Computed values

With r2SCAN+U+rVV10 shifted to the HSE06 gap, we obtain for rhombohedral Mg3CoBr8 [R-3m] a refractive index at long wavelengths of 1.86, an electronic permittivity of 3.47, a refractive index at 589 nm of 1.90, a birefringence at long wavelengths of 0.033, a birefringence at 589 nm of 0.036 and a Abbe number of 34. Calculations on triclinic SrV4O10 [P-1] with r2SCAN+U yield a magnetisation of 0.12 T.